amorphous In-Ga-Zn oxide (In:Ga:Zn = 5:1:6), O atom (bonded to 2 In and 2 Zn; 3.27 Å from the defect) at an O vacancy holding one H (charge -1; as H on metal; the missing O was bonded to 1 In and 2 Zn; nearest metals Zn at 1.9 Å, Zn at 2.0 Å, In at 2.4 Å, In at 2.7 Å and Zn at 2.8 Å) | DFT-r2SCAN (remark: such values missed their lab check; a learned potential made the glass; metals trap two of the electrons, and in HSE06 such forms are almost never as stable as charge +1) | ¹⁷O quadrupolar coupling constant C_Q -4.12 MHz | asymmetry η_Q of the quadrupole coupling tensor 0.43
amorphous In-Zn oxide (In:Zn = 1:1), O atom (bonded to 2 In and 1 Zn at 1.94 to 2.13 Å), defect-free, quenched sample 7 | r²SCAN with semicore states (remark: such values missed their lab check; a learned potential made the glass; the sign means little, as η is near 1) | ¹⁷O quadrupolar coupling constant C_Q 3.09 MHz
amorphous In-Ga-Zn oxide (In:Ga:Zn = 1:1:2), O atom (bonded to 1 In, 1 Ga and 2 Zn; 2.67 Å from the defect) at interstitial H (charge -1; as H on metal; nearest metals Zn at 1.6 Å, Zn at 1.9 Å, Ga at 2.5 Å, Zn at 2.6 Å and Ga at 3.0 Å) | DFT-r2SCAN (remark: such values missed their lab check; a learned potential made the glass; usually not the lowest form at this charge; the sign means little, as η is near 1) | ¹⁷O quadrupolar coupling constant C_Q -3.28 MHz | asymmetry η_Q of the quadrupole coupling tensor 0.93
amorphous In-Ga-Zn-O (In:Ga:Zn = 1:3:6), O atom (bonded to 1 Ga and 2 Zn; 2.95 Å from the defect) at interstitial H (charge -1; as H on metal; nearest metals Ga at 1.6 Å, Ga at 2.0 Å, Ga at 2.9 Å, In at 3.0 Å and Zn at 3.3 Å) | HSE06 on r²SCAN geometries (remark: such values missed their lab check; a learned potential made the glass; usually not the lowest form at this charge) | ¹⁷O quadrupolar coupling constant C_Q 4.01 MHz
non-crystalline Ga-Zn oxide of metal composition Ga:Zn = 2:1, O atom (bonded to 3 Ga; 2.82 Å from the defect) at an O vacancy holding one H (charge +1; as H on metal; the missing O was bonded to 2 Ga and 1 Zn; nearest metals Ga at 1.7 Å, Zn at 2.0 Å, Ga at 2.5 Å, Zn at 2.9 Å and Ga at 3.1 Å) | LAK on r²SCAN geometries (remark: such values missed their lab check; a learned potential made the glass; includes a lasting rearrangement of the glass) | ¹⁷O quadrupolar coupling constant C_Q 4.89 MHz
amorphous In-Ga-Zn-O (In:Ga:Zn = 5:1:3), O atom (bonded to 2 In and 1 Zn; 3.83 Å from the defect) at an O vacancy holding one H (charge +1; as H on metal; the missing O was bonded to 1 In, 1 Ga and 1 Zn; nearest metals Ga at 1.7 Å, Zn at 1.8 Å, In at 2.3 Å, Zn at 3.4 Å and In at 3.5 Å) | DFT-r2SCAN (remark: such values missed their lab check; a learned potential made the glass) | ¹⁷O quadrupolar coupling constant C_Q 4.39 MHz | asymmetry η_Q of the quadrupole coupling tensor 0.16
amorphous In-Ga-Zn oxide (In:Ga:Zn = 3:2:1), O atom (bonded to 3 In and 1 Ga at 2.02 to 2.25 Å), defect-free, quenched sample 4 | LAK on r²SCAN geometries (remark: such values missed their lab check; a learned potential made the glass) | ¹⁷O quadrupolar coupling constant C_Q -2.27 MHz
amorphous In-Ga-Zn oxide (In:Ga:Zn = 1:3:2), O atom (bonded to 2 Ga and 1 Zn; 2.94 Å from the defect) at an O vacancy with one H 3.9 Å away (charge -1; as H on metal; the missing O was bonded to 2 Ga and 1 Zn; the metals nearest to the vacant site are Zn at 1.2 Å, Ga at 1.8 Å, Ga at 2.2 Å, Zn at 3.1 Å and Zn at 3.6 Å) | DFT-r2SCAN (remark: such values missed their lab check; a learned potential made the glass; metals trap two of the electrons, and in HSE06 such forms are almost never as stable as charge +1; includes a lasting rearrangement of the glass) | ¹⁷O quadrupolar coupling constant C_Q 4.33 MHz | asymmetry η_Q of the quadrupole coupling tensor 0.86